Calculated properties

With RPBE, we obtain for the (110) CsCl-type PdMg surface (space group No. 221) an adsorption energy of C by RPBE of 3.58 eV, an adsorption energy of O by RPBE of -0.03 eV and an adsorption energy of C less that of O by RPBE of 3.61 eV.
With RPBE, we obtain for the (112) Sn<sub>2</sub>Cu<sub>2</sub>Th surface (space group No. 129) an adsorption energy of C by RPBE of 2.48 eV.
Calculations on the (0001) Sn<sub>2</sub>Pt<sub>2</sub>Y surface (space group No. 164) with RPBE yield an adsorption energy of C by RPBE of 3.45 eV, an adsorption energy of CH3 by RPBE of 0.57 eV and an adsorption energy of C less that of CH3 by RPBE of 2.88 eV.
Calculations on the (0001) surface of Rh2InSn2 (space group P-3m1) with RPBE yield an adsorption energy of C by RPBE of 3.91 eV, an adsorption energy of CH3 by RPBE of 0.96 eV and an adsorption energy of C less that of CH3 by RPBE of 2.95 eV.
Calculations on the (011) Au<sub>3</sub>Pd<sub>2</sub>Sm surface (space group No. 44) with RPBE yield an adsorption energy of C by RPBE of 4.31 eV, an adsorption energy of CH3 by RPBE of 0.98 eV and an adsorption energy of C less that of CH3 by RPBE of 3.33 eV.
With RPBE, we obtain for the (0001) In<sub>4</sub>Rh<sub>3</sub>Ge<sub>3</sub> surface (space group No. 166) an adsorption energy of C by RPBE of 3.25 eV, an adsorption energy of CH3 by RPBE of 0.83 eV and an adsorption energy of C less that of CH3 by RPBE of 2.41 eV.
Calculations on the (010) SnNi<sub>4</sub>Sm surface (space group No. 65) with RPBE yield an adsorption energy of C by RPBE of 1.43 eV, an adsorption energy of O by RPBE of -1.04 eV and an adsorption energy of C less that of O by RPBE of 2.47 eV.
With RPBE, we obtain for GdPt3Ge (001) (space group P4mm) an adsorption energy of C by RPBE of 3.68 eV.
With RPBE, we obtain for the (001) RhGeP surface (space group No. 14) an adsorption energy of C by RPBE of 3.03 eV, an adsorption energy of CH3 by RPBE of 0.16 eV and an adsorption energy of C less that of CH3 by RPBE of 2.87 eV.
Calculations on the (310) surface of NiRh2Sb3Te3 (space group Pmn21) with RPBE yield an adsorption energy of C by RPBE of 4.21 eV, an adsorption energy of CH3 by RPBE of 0.78 eV and an adsorption energy of C less that of CH3 by RPBE of 3.43 eV.
Calculations on the (001) IrYGe<sub>2</sub> surface (space group No. 71) with RPBE yield an adsorption energy of C by RPBE of 2.24 eV.
With RPBE, we obtain for the (0001) AgEuP surface (space group No. 194) an adsorption energy of C by RPBE of 3.72 eV.
Calculations on the (0001) Ni<sub>3</sub>Sb<sub>3</sub>Te surface (space group No. 156) with RPBE yield an adsorption energy of C by RPBE of 4.00 eV, an adsorption energy of CH3 by RPBE of 1.04 eV and an adsorption energy of C less that of CH3 by RPBE of 2.96 eV.
With RPBE, we obtain for the (10-10) surface of Ni7B3 (space group P63mc) an adsorption energy of C by RPBE of 1.96 eV, an adsorption energy of O by RPBE of -0.53 eV and an adsorption energy of C less that of O by RPBE of 2.49 eV.
With RPBE, we obtain for the (111) Ir<sub>3</sub>Rh<sub>4</sub>Mg<sub>4</sub>P<sub>6</sub> surface (space group No. 223) an adsorption energy of C by RPBE of 3.22 eV, an adsorption energy of CH3 by RPBE of 0.75 eV and an adsorption energy of C less that of CH3 by RPBE of 2.46 eV.
With RPBE, we obtain for the (001) Co<sub>2</sub>AcGe<sub>2</sub> surface (space group No. 139) an adsorption energy of C by RPBE of 2.28 eV.
Calculations on the (110) surface of PdPb2 (space group I4/mcm) with RPBE yield an adsorption energy of C by RPBE of 3.99 eV, an adsorption energy of CH3 by RPBE of 1.39 eV and an adsorption energy of C less that of CH3 by RPBE of 2.60 eV.
Calculations on the (001) Ir<sub>2</sub>ZrMgSb<sub>2</sub> surface (space group No. 115) with RPBE yield an adsorption energy of C by RPBE of 2.71 eV.
Calculations on the (01-11) In<sub>3</sub>Pd<sub>2</sub> surface (space group No. 164) with RPBE yield an adsorption energy of C by RPBE of 4.51 eV, an adsorption energy of CH3 by RPBE of 0.93 eV and an adsorption energy of C less that of CH3 by RPBE of 3.58 eV.
Calculations on the (100) surface of TbCoGe3 (space group I4mm) with RPBE yield an adsorption energy of C by RPBE of 2.54 eV, an adsorption energy of CH3 by RPBE of 0.99 eV and an adsorption energy of C less that of CH3 by RPBE of 1.55 eV.
Calculations on the (110) Al<sub>3</sub>Ni<sub>2</sub>Ac surface (space group No. 63) with RPBE yield an adsorption energy of C by RPBE of 1.99 eV.
Calculations on the (131) ZnCu<sub>4</sub>Ir surface (space group No. 65) with RPBE yield an adsorption energy of C by RPBE of 2.37 eV.
With RPBE, we obtain for the (010) Cu<sub>4</sub>RhMg surface (space group No. 65) an adsorption energy of C by RPBE of 1.69 eV.
Calculations on the (0001) CuPtCo<sub>2</sub> surface (space group No. 166) with RPBE yield an adsorption energy of C by RPBE of 3.48 eV, an adsorption energy of CH3 by RPBE of 0.83 eV and an adsorption energy of C less that of CH3 by RPBE of 2.65 eV.
Calculations on the (112) surface of AcIrGaSn2 (space group P4/nmm) with RPBE yield an adsorption energy of C by RPBE of 3.28 eV, an adsorption energy of CH3 by RPBE of 0.76 eV and an adsorption energy of C less that of CH3 by RPBE of 2.53 eV.
With RPBE, we obtain for the (001) Pt<sub>2</sub>LaGe<sub>2</sub> surface (space group No. 14) an adsorption energy of C by RPBE of 2.91 eV, an adsorption energy of CH3 by RPBE of 0.91 eV and an adsorption energy of C less that of CH3 by RPBE of 2.00 eV.
Calculations on the (10-12) SnCuLa surface (space group No. 194) with RPBE yield an adsorption energy of C by RPBE of 2.31 eV.
With RPBE, we obtain for the (001) Sn<sub>2</sub>AgIrLa surface (space group No. 129) an adsorption energy of C by RPBE of 3.73 eV, an adsorption energy of CH3 by RPBE of 1.34 eV and an adsorption energy of C less that of CH3 by RPBE of 2.39 eV.
With RPBE, we obtain for the (10-11) PtYP surface (space group No. 187) an adsorption energy of C by RPBE of 2.68 eV, an adsorption energy of CH3 by RPBE of 0.36 eV and an adsorption energy of C less that of CH3 by RPBE of 2.32 eV.
With RPBE, we obtain for the (111) Zn<sub>2</sub>CuRh surface (space group No. 123) (remark: relaxed again to a volume 12% larger than its try's) an adsorption energy of C by RPBE of 3.54 eV, an adsorption energy of CH3 by RPBE of 0.98 eV and an adsorption energy of C less that of CH3 by RPBE of 2.57 eV.
Calculations on the (001) surface of Gd2Ni2AlC (space group Immm) with RPBE yield an adsorption energy of C by RPBE of 2.16 eV.
With RPBE, we obtain for Ho2NiBi4 (001) (space group P-4m2) an adsorption energy of C by RPBE of 3.40 eV, an adsorption energy of CH3 by RPBE of 0.82 eV and an adsorption energy of C less that of CH3 by RPBE of 2.59 eV.